First-principles data

CaHI, sheet; PBE0@PBE; calculated direct gap E_g,dir: 6.067 eV
TaW3S8 [Pmm2]; optB88-vdW; electronic density of states near the Fermi level (within about 0.4 eV): 0.213 states/eV per atom